Formula, Space group, Case, Theory, Remark, Result
TiCo3Al2(110) surface, P4/mmm, 4.1 Å film, DFT (LDA), -, density of states within about 0.2 eV of the Fermi level 1.189 states/eV per atom; spin polarisation near the Fermi level -13.40 %; largest spin moment on one atom 0.150 μB
HgZnS2(010) surface, Pna21, 15.9 Å film, DFT (LDA), doubtful: it includes the strain energy of another functional's geometry, surface energy 0.50 J/m²